First-principles data

PBEsol predicts that Nb2CN [Pmmm] (ordered Pmmm structure) (remark: doubtful) has a N(E) within ~0.4 eV of EF of 0.445 states/eV per atom.